Computed values

When Sc₆Al₂CN (Fm-3m, #225) (uniaxial strain ∥ [111]: +2.4%, transverse dimensions constant) is calculated with WC, the density of states within about 0.2 eV of the Fermi level is 0.348 states/eV per atom.

We ran DFT-r2SCAN on BaAuIn₃ (I4mm, #107) (+1% equibiaxial strain in (110)) and found that its computed band gap is 0.00 eV.

We ran PET-OMAD-S (machine-learned potential) on BaSrW₂O₈ (I-4m2, #119) and found that its volume is 18.0 Å³/atom.

When In₃BN₂As₂ (Cm, #8) (constrained to the Ga₃BN₂As₂ lattice) is calculated with DFT-PBEsol, the density of states within about 0.2 eV of the Fermi level is 0.152 states/eV per atom.

We ran PET-MAD-S 1.6 (machine-learned potential) on BaYCuSe₃ (Cmcm, #63) (remark: without LO-TO splitting) and found that its highest zone-center phonon frequency is 216 cm-1.

When SrCaAuBi (F-43m, #216) is calculated with DFT-HSE06, the computed band gap is 0.42 eV.

We ran DFT-PBEsol on Hf₂Mn₃Fe (R-3m, #166) and found that its lattice constant a is 4.823 Å, its lattice constant c is 12.10 Å, its density is 11.80 g/cm³, its mean distance to the nearest neighbour is 2.558 Å, its shortest distance from Mn to its first shell of neighbours is 2.412 Å and its longest distance from Mn to its first shell of neighbours is 2.451 Å.

We ran HISS on Ga₄C₃ (R-3m, #166) (+0.8% equibiaxial strain in (0001)) and found that its volume is 12.2 Å³/atom.

We ran r2SCAN+D3(BJ) on magnesium indium selenide (I422, #97) and found that its formation energy is -0.67 eV/atom.

When La₂PTe (P4/mmm, #123) (constrained to the La₂AsTe lattice) is calculated with DFT-PBEsol, the resistivity from phonons at 300 K (in the basal plane) is 22.44 μΩ cm, the resistivity from phonons at 300 K (along c) is 26.93 μΩ cm, the electron-phonon coupling constant λ is 0.276 and the electrons' mean free path at 300 K is 9.057 nm.

We ran DFT-HSE06 on CaHgF4 (P4/mmm) and found that its computed band gap is 4.22 eV.

When La₆LuScO₂ (Fm-3m, #225) (-0.5% equibiaxial strain in (001)) is calculated with DFT-PBEsol (remark: without LO-TO splitting), the highest zone-center phonon frequency is 347 cm-1.

When Ba₄SrTe₅ (R-3m, #166) is calculated with r2SCAN+D4, the mean electron effective mass is 0.38 m_e.

We ran DFT-r2SCAN on Ag₄O₃ (I4₁/amd, #141) (remark: without LO-TO splitting) and found that its highest zone-center phonon frequency is 527 cm-1.

We ran DFT-r2SCAN on Ba3SSe2 (C2/c) (on the lattice of Pb3SSe2) and found that its computed band gap is 1.94 eV.

We ran rVV10 on Ti3S2Te4 (P3m1) (at 2 GPa) and found that its volume is 24.0 Å³/atom.